r2SCAN + Landauer transport run on Ti at the Σ3 (112)[1-10] symmetric tilt grain boundary in fcc Rh, substituting for Rh, 5.65 solute atoms per nm² (remark: this method missed its lab check on pure metals' clean boundaries; may not be converged) finished: increase in resistance-area product over the clean boundary = 0.204 fΩ m², specific resistance = 0.572 fΩ m², average reflection probability R = 56.9 %, ballistic Landauer conductance per unit area = 0.9962 ×10¹⁵ S/m²
LAK + Landauer transport run on Ru at the Σ19 (331)[1-10] symmetric tilt grain boundary in fcc Cu, substitutional at Cu site, 3.59 solute atoms/nm² (remark: the same calculation in r2SCAN missed its lab check on pure metals' clean boundaries; may not be converged) finished: increase in resistance-area product over the clean boundary = 0.275 fΩ m², specific resistance = 0.538 fΩ m², average reflection probability R = 38.4 %, ballistic Landauer conductance per unit area = 0.7126 ×10¹⁵ S/m²
PBEsol + Landauer transport run on Si substituting for Al at the Σ5 (210)[001] symmetric tilt grain boundary in CsCl-type NiAl, 2.73 solute atoms per nm² (remark: the same calculation in r2SCAN missed its lab check on pure metals' clean boundaries; may not be converged) finished: increase in resistance-area product over the clean boundary = 0.055 fΩ m², specific resistance = 0.838 fΩ m², average reflection probability R = 46.2 %, ballistic Landauer conductance per unit area = 0.5510 ×10¹⁵ S/m²
PBEsol + Landauer transport run on Cu solute at the fcc Al Σ3 (112)[1-10] STGB, substitutional at Al site, 1.28 solute atoms/nm² (remark: the same calculation in r2SCAN missed its lab check on pure metals' clean boundaries; the solute changed the boundary's structure; may not be converged) finished: increase in resistance-area product over the clean boundary = -0.016 fΩ m², specific resistance = 0.280 fΩ m², average reflection probability R = 29.5 %, ballistic Landauer conductance per unit area = 1.053 ×10¹⁵ S/m²
PBEsol + Landauer transport run on Ti_Ni substitutional defect at the (101) twin boundary of MnP-type NiSi, with 0.99 solute atoms per square nanometre (remark: the same calculation in r2SCAN missed its lab check on pure metals' clean boundaries; a lower structure may exist; may not be converged) finished: increase in resistance-area product over the clean boundary = 0.030 fΩ m², specific resistance = 1.63 fΩ m², average reflection probability R = 50.8 %, ballistic Landauer conductance per unit area = 0.3110 ×10¹⁵ S/m²
r2SCAN + Landauer transport run on N impurity at the bcc W Σ9 (114)[1-10] symmetric tilt GB, interstitial segregant, 4.69 atoms/nm² of boundary (remark: this method missed its lab check on pure metals' clean boundaries; the solute changed the boundary's structure; the functionals differ widely on the added resistance; may not be converged) finished: increase in resistance-area product over the clean boundary = 0.33 fΩ m², specific resistance = 1.65 fΩ m², average reflection probability R = 59.0 %, ballistic Landauer conductance per unit area = 0.3566 ×10¹⁵ S/m²
LAK + Landauer transport run on titanium replacing aluminum at a Σ9 (221)/[1-10] symmetrical tilt grain boundary in RuAl with the CsCl structure, with 3.75 solute atoms per square nanometre (remark: the same calculation in r2SCAN missed its lab check on pure metals' clean boundaries; the solute hardly binds there; the solute's site lies off the boundary plane; may not be converged) finished: increase in resistance-area product over the clean boundary = 0.147 fΩ m², specific resistance = 1.05 fΩ m², average reflection probability R = 59.1 %, ballistic Landauer conductance per unit area = 0.5636 ×10¹⁵ S/m²
PBEsol + Landauer transport run on fcc Ir Σ9 (221)[1-10] symmetrical tilt grain boundary containing O, substitutional at Ir site, 4.51 solute atoms/nm² (remark: the same calculation in r2SCAN missed its lab check on pure metals' clean boundaries; may not be converged) finished: increase in resistance-area product over the clean boundary = 0.315 fΩ m², specific resistance = 0.925 fΩ m², average reflection probability R = 64.7 %, ballistic Landauer conductance per unit area = 0.6988 ×10¹⁵ S/m²
r2SCAN + Landauer transport run on Ni at the grain boundary of a Σ7 (321)[-111] symmetric tilt bicrystal of bcc Mo, substitutional at Mo site, 1.08 solute atoms/nm² (remark: this method missed its lab check on pure metals' clean boundaries; may not be converged) finished: increase in resistance-area product over the clean boundary = 0.084 fΩ m², specific resistance = 0.850 fΩ m², average reflection probability R = 50.3 %, ballistic Landauer conductance per unit area = 0.5921 ×10¹⁵ S/m²
LDA + Landauer transport run on Mn substituting for Si at the (101) twin boundary in C54 TiSi2, 2.49 solute atoms per nm², with a the shortest axis and c the longest (remark: the same calculation in r2SCAN missed its lab check on pure metals' clean boundaries; what a magnetic solute adds depends strongly on the functional; may not be converged) finished: increase in resistance-area product over the clean boundary = 0.241 fΩ m², specific resistance = 1.22 fΩ m², average reflection probability R = 43.9 %, ballistic Landauer conductance per unit area = 0.3601 ×10¹⁵ S/m²
LAK + Landauer transport run on Mo substituting for Si at the Σ5 (310)[001] symmetric tilt grain boundary in fluorite CoSi2, 1.12 solute atoms per nm² (remark: the same calculation in r2SCAN missed its lab check on pure metals' clean boundaries; a lower structure may exist; may not be converged) finished: increase in resistance-area product over the clean boundary = 0.1 fΩ m², specific resistance = 2.58 fΩ m², average reflection probability R = 67.0 %, ballistic Landauer conductance per unit area = 0.2599 ×10¹⁵ S/m²
r2SCAN + Landauer transport run on Sn at the (10-13)[1-210] symmetric tilt grain boundary in hcp Ru, substitutional at Ru site, 2.25 solute atoms/nm² (remark: this method missed its lab check on pure metals' clean boundaries; may not be converged) finished: increase in resistance-area product over the clean boundary = 0.205 fΩ m², specific resistance = 0.523 fΩ m², average reflection probability R = 47.9 %, ballistic Landauer conductance per unit area = 0.9159 ×10¹⁵ S/m²